Computed values

- amorphous SiO2 on rutile SnO2(101), mean line of the regular O atoms inside the rutile SnO2 in a stack: HSE06 ΔSCF (remark: one small model of the interface) core-level O 1s binding energy (from the valence band maximum of rutile SnO2, calibrated to one measured line) 527.71 eV
- thermally driven ALD of iridium on the (111) face of Ir from successive pulses of Ir(C5H7O2)(CO)2, O2 and CH3OH, doses: 10 Pa for 2 s then 100 Pa for 10 s then 100 Pa for 10 s, with 5 s purges, acac: acetylacetonate: a mean-field microkinetic model on optB88-vdW//rev-vdW-DF2 (worse than guessing on published processes) (remark: this model missed its lab check; the model has no sink for the precursor's carbon, so any that stays limits growth; no sign that the precursor is stable; near this end, the outcome rests on a by-product's vapour pressure, which is very unsure) ALD window upper limit (scan range 50–400 °C) 300 °C
- an isolated pair of neutral Ru and Xe atoms, lowest electronic state found, classical scattering by the repulsive part of the potential, by centre-of-mass energy: scalar-relativistic Hartree-Fock (remark: not checked against measurements) elastic momentum-transfer cross section Qm at 100 eV 5.65 Å², elastic momentum-transfer cross section Qm at 300 eV 3.60 Å², elastic momentum-transfer cross section Qm at 1000 eV 1.99 Å², elastic momentum-transfer cross section Qm at 3000 eV 1.08 Å²
- α-cristobalite SiO2(101) with 4.9 single silanols per nm², reaction O-Hf(NEtMe)3* + MeNH2 → O-Hf(NHMe)(NEtMe)2* + HNEtMe (co-reactant's ligand exchange; following O-H* + Hf(NEtMe)4 → O-Hf(NEtMe)3* + HNEtMe; the grafted Hf is bonded to one O and one OH of the surface), 1.63 nm² cell: transition-state theory on HSE06-D3(BJ)//r2SCAN+rVV10 (remark: r2SCAN+rVV10 missed its lab check on barriers; a barrierless path may exist; a lower path may exist) log k (base 10, s⁻¹) referenced to the adsorbed state, T = 100 °C 0.2, log k (base 10, s⁻¹) referenced to the adsorbed state, T = 200 °C 2.9, log k (base 10, s⁻¹) referenced to the adsorbed state, T = 300 °C 4.7, log k (base 10, s⁻¹) referenced to the adsorbed state, T = 400 °C 6.0
- (001) silicon with a SiO2 overlayer, Si dangling bond (backed by three Si, a model of the Pb1 centre) with added OH near the interface, at a depth of 0.7 Å in the Si from interface 2: r²SCAN (remark: one site in one model; the site was built around H, so may be tight; a lower structure may be missing; not checked against measurements) Eb (positive if bound) relative to an isolated OH radical at fixed charge 0 4.71 eV, binding energy (positive if bound) relative to a free OH radical (Fermi level at the VBM of Si) 4.71 eV, binding energy (positive if bound) relative to a free OH radical (Fermi level at mid-gap of Si) 4.71 eV, binding energy (positive if bound) relative to a free OH radical (Fermi level at the CBM of Si) 4.65 eV
- gaseous SbF2Br, name: bromodifluoroantimony: ωB97M-V without VV10//ωB97X-D3(BJ) (remark: not checked against measurements) mean static electronic polarizability ⟨α⟩ 8.98 Å3
- monoclinic hafnium(IV) oxide, interstitial C atom (C_i), charge -1, spin 1/2, about C1 symmetry, nucleus: O with 1 C at 1.43 Å and 3 Hf at 2.10 to 2.28 Å, 1.43 Å from the atom with the most spin: r2SCAN on HSE06 geometries (remark: this charge is never the stable one; in a test radical the isotropic part was over 25% off the all-electron value) Fermi contact hyperfine coupling a_iso of ¹⁷O -27.6 MHz, ¹⁷O anisotropic hfi parameter (A∥ − a)/2 -23.0 MHz
- zincblende Ge0.5Si0.5, Ba dopant on a Si site (BaSi): DD-RSH-CAM (remark: not converged with the cell's size; a charge may not be stable) (0/-) defect level above the top of the valence band 0.65 eV, (0/-) defect level below the bottom of the conduction band 0.36 eV
- normal Hf-O bond near the interface of a-HfO2 on a-InGa3Zn2O8, 1.6 Å into the amorphous HfO2 from interface 2, total charge 0, reaction: Hf-O + H2 → Hf-H + H-O: r²SCAN (remark: one path at one site in one model; only H's modes are counted, with one too many at the saddle; not checked against measurements) ZPE correction to the forward barrier (H) -0.035 eV, forward-barrier shift from zero-point motion with deuterium -0.025 eV, ZPE(transition state) − ZPE(final state) for hydrogen -0.109 eV, ΔE_ZPE,rev (D) -0.077 eV, ΔZPE of reaction for H 0.074 eV, ZPE(final state) − ZPE(initial state), D isotope 0.053 eV
- reaction Ru(EtCp)2(g) + 4 chd(g) → Ru(s) + 19/3 C6H6(g) + 6 H2(g), chd: 1,3-cyclohexadiene: ωB97M-V with measured sublimation enthalpies (remark: this method missed its lab check) heat of reaction at 298 K (ΔH) -0.26 eV
- clean TiN(100), reaction [C6H6N]* + WCl5 → Cl* + [C6H6N]WCl4 at a full inhibitor layer of aniline (bound by aniline → C6H6N* + ½ H2; 4.5 per nm²), surface cell area 1.78 nm²: optB88-vdW//r2SCAN+rVV10 (remark: not checked against measurements; the separated products may be too high) reaction energy between isolated reactants and isolated products -0.33 eV
- wet chemical oxidation of the Ge-Si bond in SiGe (cluster model Ge(OH)2F-SiH3) by aqueous H2O2, 1 M etchant, +3 explicit H2O, multi-step oxidation: ωB97M-V/SMD//B3LYP-D4 (remark: this method missed its lab check; no saddle was found, so a constrained structure stands in for it) Gibbs free energy of the first transition state (Si-O bond formation) relative to the separated reactants at 25 °C 31.7 kJ/mol
- zinc blende Al0.75Sc0.25N doped with 25% Ga on the cation sites, 0 GPa, Al24Sc12Ga12N48 quasirandom supercell, single configuration: LDA (remark: not checked against measurements) energy above the wurtzite phase 78.8 meV per formula unit
- a free-standing (111) film of 8 cation layers cut from monoclinic (P21/c) Hf0.5Zr0.5O2, Hf and Zr in alternate planes, bare: LDA on r2SCAN+rVV10 geometries (remark: not checked against measurements) surface energy σ (mean of both faces) 1.58 J m⁻², ΔE_tot w.r.t. the bulk P21/c phase 302.3 meV per cation, magnitude of the vacuum-level step across the film 0.02 eV
- bare Cu(111), tetrakis(dimethylamido)hafnium adsorbed on a full inhibitor layer of 1,2,4-triazole (bound by triazole → C2H2N3* + ½ H2; 5.4 per nm²), less one molecule per cell,, 1.48 nm² cell: optB88-vdW//r2SCAN+rVV10 (remark: not checked against measurements; a better pose may have been missed; the inhibitors move aside, over an unknown barrier) molecular adsorption energy, E(surface + molecule) − E(surface) − E(molecule) -1.66 eV
- CHNH2* on Co/Si-terminated CoSi(100): optB88-vdW//rev-vdW-DF2 (remark: the same calculation in rev-vdW-DF2 missed its lab check) energy of formation from CH4(g), NH3(g) and H2(g) 0.75 eV
- wurtzite Al0.67Sc0.33N containing 16.7 at.% lanthanum relative to total cations, (0001) thin film under 0% biaxial strain, one quasirandom Al24Sc16La8N48 supercell, monodomain state: LDA (remark: the same calculation in r2SCAN+rVV10 missed its lab check) d33,f (clamped film, out-of-plane) 12.69 pm/V
- polar orthorhombic (Pca21) Hf0.25Zr0.75O2 with Ce on 3.12% of the cation sites, fully relaxed, one Zr24Hf7CeO64 special quasirandom structure (SQS), single-domain, x_1 along the long axis and x_3 along P, with P referenced to fluorite: HSE06 (remark: not checked against measurements) second-order elastic constant C11 353 GPa, second-order elastic constant C22 405 GPa, second-order elastic constant C33 398 GPa, second-order elastic constant C23 132 GPa, second-order elastic constant C13 103 GPa, second-order elastic constant C12 137 GPa
- surface-fluorinated bixbyite In2O3(111) (F coverage: 3.4 atoms/nm²), reaction In* + F* + H2(g) → InH* + HF(g) at a top In atom (originally bonded to 3 O and 3 F), 1.78 nm² supercell: HSE06-D3(BJ)//r2SCAN+rVV10 (remark: not checked against measurements; a state may be metastable) ligand uptake energy (negative = exothermic) 1.39 eV
- NbOF⁻ + O dissociation channel of isolated NbO2F⁻: ωB97M-V//ωB97X-D3(BJ) (remark: not checked against measurements; a ground state's spin is unsure) dissociation energy (T = 0 K) 7.56 eV
- amorphous InGaZnO4 of low density (5.24 g/cm³), O atom (bonded to 1 In, 1 Ga and 1 Zn; 2.53 Å from the defect) at an O vacancy (charge 0; the missing O was bonded to 2 Ga and 1 Zn; nearest metals Zn at 1.4 Å, Ga at 1.7 Å, Ga at 2.8 Å, Ga at 3.6 Å and In at 3.7 Å): LAK on r2SCAN geometries (remark: such values missed their lab check; a learned potential made the glass) ¹⁷O QCC (C_Q) 6.17 MHz
- orthorhombic Pca2_1 Hf0.5Zr0.5O2:Sc (6.25% of cation sites) with compensating vacancies on 1.56% and additional uncompensated vacancies on 3.12% of the O sites, 0 GPa, Hf15Zr15Sc2O61 quasirandom supercell, single configuration: r2SCAN+rVV10 (remark: not checked against measurements) computed band-gap energy (counting any defect levels) 1.47 eV
- H-terminated Si(100)-(2×1) (one H per dimer atom), Cl atom (in Cl3Hf; bonded to Hf; one of 3 alike) of the adsorbed product of the step Si-H* + HfCl4 → Si-HfCl3* + HCl, adsorbed at a surface density of 0.85 × 10¹⁴ per cm²: r2SCAN+rVV10 (remark: the product may have lower forms) bonded Cl–Hf distance 2.30 Å, height relative to the topmost heavy atom of the surface before adsorption 3.0 Å
- oxygen vacancy in 2:3:1 amorphous In-Ga-Zn oxide (In:Ga:Zn cation ratio), structure 2, 174 atoms per cell, EF = EC, μ = ½E(O2): HSE06 (relaxed in HSE06) (remark: a learned potential made the glass; not checked against measurements; corrected for the glass's own relaxation) formation energy of the most stable site plus percolation barrier for migration, charge +2 3.71 eV